Calculated properties

Calculations on the reaction CH3OH* → CH3* + OH* on Mo(110) precovered with 2.3 (Cp) per nm² (1.75 nm² cell) with harmonic transition-state theory on r2SCAN+rVV10//rev-vdW-DF2 (remark: the same calculation in rev-vdW-DF2 missed its lab check on clean surfaces' barriers) yield a log10 of the forward rate constant in s⁻¹ at 200 °C of 4.7, a log10 of the forward rate constant in s⁻¹ at 300 °C of 6.4, a log10 of the forward rate constant in s⁻¹ at 400 °C of 7.5 and a log10 of the backward rate constant in site⁻¹ s⁻¹ at 300 °C and unit coverages of -12.6.
With r2SCAN, we obtain for an O atom (bonded to 4 In at 2.11 to 2.21 Å) in non-crystalline In–Ga–Zn oxide with [In]:[Ga]:[Zn] = 4:1:1 (quenched structure 5, no defects) (remark: such values missed their lab check; a learned potential made the glass) a ¹⁷O quadrupolar coupling constant C_Q of 2.22 MHz and a quadrupolar asymmetry parameter η_Q of 0.51.
Calculations on a F–P defect pair (F_{i}–P_{Si}) in zinc-blende Si0.5Ge0.5 (F-43m) (ordered alloy, q = 0, point group Cs) with RPBE at r2SCAN's lattice yield a F–Si bond length at the defect (64-site supercell, single k-point) of 1.873 angstrom and a mean P–Ge distance over 4 neighbors of the defect P atom in a 64-site cell with one k-point of 2.433 angstrom.
With HSE06 on r2SCAN geometries, we obtain for an In atom (bonded to 6 O; 3.20 Å from the defect) at interstitial H (charge +1; as a hydroxyl; nearest metals In at 2.6 Å, In at 2.6 Å, In at 2.6 Å, In at 2.7 Å and In at 2.8 Å) in amorphous-phase In2O3 (remark: such values missed their lab check, which had only other elements; a learned potential made the glass) a ¹¹⁵In nuclear quadrupole coupling constant (C_Q) of 203 MHz.
With r2SCAN, we obtain for an In atom (bonded to 5 O at 2.11 to 2.26 Å) in amorphous In-Ga-Zn oxide (In:Ga:Zn = 3:1:1) (defect-free, quenched sample 6) (remark: such values missed their lab check, which had only other elements; a learned potential made the glass) a ¹¹⁵In nuclear quadrupole coupling constant (C_Q) of 326 MHz and a quadrupolar asymmetry parameter η_Q of 0.45.
Calculations on the complexation reaction [ReO3(OH)(H2O)] + C3H4O4 → [ReO3(C3H3O4)(H2O)2] in water (ligand, in any protonation state: malonate) with ωB97M-V/SMD//B3LYP-D4 with no outer waters (remark: not checked against measurements, and ωB97M-V/SMD's mean absolute error on binding constants is 9.3 log units) yield a log K at 25 °C of -4.1 and a standard molar Gibbs energy of reaction at 25 °C of 23.5 kJ mol⁻¹.
Calculations on an O atom (bonded to 3 Hf at 1.97 to 2.20 Å; 5.0 Å from the defect's centre; 3.3 Å into the amorphous HfO2 from the interface) at a Se vacancy with added 2 F (charge -2; 1.2 Å into the monolayer WSe2 from the interface) in a stack of amorphous HfO2 on monolayer WSe2 with PBEsol ΔSCF on HSE06+D3(BJ) geometries (remark: atoms' shifts narrowly missed their lab check; one small model of the interface) yield an O 1s binding energy shift with respect to the same atom without the defect of -0.72 eV, an initial-state term of ΔE_B(O 1s) relative to the same atom in the defect-free model of -0.78 eV and a core-hole screening contribution to the O 1s shift with respect to the same atom in the absence of the defect of 0.06 eV.
Calculations on a Mg atom (bonded to 3 C, and to 3 O of the surface) of intact adsorbed MgCp2 on bare (-111) surface of monoclinic ZrO2 (surface coverage 0.75 nm⁻²) with r2SCAN ΔSCF on r2SCAN+rVV10 geometries (remark: not checked against measurements; partly dissociated, with a bond stretched by over 18%) yield a Mg 2p3/2 binding energy shift with respect to the Mg atom bonded to 10 C in MgCp2 vapour of -1.44 eV, an initial-state part of the Mg 2p3/2 shift (relative to Mg bonded to 10 C in gaseous MgCp2) of -0.06 eV and a final-state (screening) part of the Mg 2p3/2 shift (relative to Mg bonded to 10 C in gaseous MgCp2) of -1.38 eV.
With binary-encounter-Bethe (BEB) theory on G0W0 levels//ωB97X-D3(BJ), we obtain for gaseous MoMeCl4 (name: tetrachloro(methyl)molybdenum) (remark: not checked against measurements) a total electron-impact ionization cross section at 10 eV of 0.0541 Å², a total electron-impact ionization cross section at 12 eV of 0.529 Å², a total electron-impact ionization cross section at 15 eV of 3.29 Å², a total electron-impact ionization cross section at 20 eV of 8.80 Å², a total electron-impact ionization cross section at 30 eV of 15.9 Å² and a total electron-impact ionization cross section at 50 eV of 21.2 Å².
Calculations on one impact of a neutral 15 eV Ar atom on F-covered W(110) (14.2 F nm⁻², added to the bare surface) (incident along the normal, aimed at a point 0.1 Å from the middle of the widest gap between the top atoms, on a line that passes 1.92 Å from F 1.6 Å above the top and 1.74 Å from F 1.2 Å above the top, slab at 0 K, at the moment of the greatest force on the projectile) with r2SCAN (remark: not checked against measurements; one trajectory, not a mean) yield a potential energy relative to the slab at rest and the projectile at infinity of 10.20 eV.
Calculations on an O atom (bonded to 1 Ga and 3 Zn; 3.48 Å from the defect) at an O vacancy (charge +2; the missing O was bonded to 2 Ga and 1 Zn; nearest metals Zn at 2.1 Å, Ga at 2.1 Å, Ga at 2.5 Å, Ga at 3.1 Å and Ga at 3.7 Å) in a-Ga-Zn-O (cation ratio Ga:Zn = 1:1) with LAK on r2SCAN geometries (remark: such values missed their lab check; a learned potential made the glass; includes a lasting rearrangement of the glass) yield a ¹⁷O quadrupolar coupling constant C_Q of -2.96 MHz.
Calculations on Ru54Si36N10 in amorphous form (prepared by the melt-quenching technique) with PBEsol (remark: a learned potential made the glass) yield a characteristic distance from N to its nearest N neighbour of 3.03 angstrom, a typical separation between each N atom and its closest Si atom of 1.99 angstrom, a typical separation between each N atom and its closest Ru atom of 1.95 angstrom, a characteristic distance from Si to its nearest Si neighbour of 2.66 angstrom, a typical separation between each Si atom and its closest Ru atom of 2.35 angstrom and a characteristic distance from Ru to its nearest Ru neighbour of 2.70 angstrom.
With r2SCAN+rVV10, we obtain for the etch step (*O)3Si(NH2) + HF(g) → (*O)2SiF(NH2) + *OH (HF breaking the Si-O back bond) on α-cristobalite SiO2(101) with 4.9 × 10¹⁴ NH2 cm⁻² (1.63 nm² supercell) (remark: not checked against measurements; the surface is metastable, as it has a lower form) a reactant adsorption energy (negative if bound) of -0.71 eV, a ΔE_rxn from isolated reactants to product of 0.11 eV and a reaction energy from separated reactants to product at the most favorable site found of -0.58 eV.
Calculations on the gas-phase oxidative addition Rh(C2H4)2(acac) + SiH2Cl2 → Rh(SiH2Cl)(C2H4)2(acac)Cl (acac: acetylacetonate) with ωB97X-D3(BJ) yield a Si···Cl distance for the cleaved bond in the product of 2.70 angstrom, a MBO(Si···Cl) for the cleaved bond in the product of 0.22, a new Rh–Si bond length in the product of 2.29 angstrom, a Mayer bond index for the Rh-Si bond formed in the product of 0.86, a new Rh–Cl bond length in the product of 2.32 angstrom and a Mayer bond index for the Rh-Cl bond formed in the product of 0.86.
Calculations on the reaction Si-Si + NH3 → Si-NH2 + H-Si of one molecule with one Si-Si bond in amorphous SiOₓ with x = 1.75 (modelled as Si40O70) (at one 2.37 Å bond picked for a low transition state, with the attacked Si bonded to 3 O and 1 Si, and the leaving Si to 3 O and 1 Si at angles of 107°, 110° and 112° to the bond) with PBE0-D3(BJ) on r2SCAN+rVV10 geometries (remark: the glass is a bond-switching model) yield a calculated zone-center band gap of the bare supercell before adding the molecule of 6.54 eV, a calculated Γ-point band gap of the supercell in the pre-reaction complex of 6.58 eV, a calculated E_LUMO − E_HOMO at Γ for the TS cell of 4.73 eV and a calculated band gap E_g of the simulation cell (Γ point, product) of 6.69 eV.
Calculations on the reaction Zr(CH3)* → Zr* + CH3* on Al-terminated D023-ZrAl3(110) with optB88-vdW//rev-vdW-DF2 (remark: this method puts whole depositions too far uphill) yield a reaction energy with each species adsorbed separately of 0.35 eV.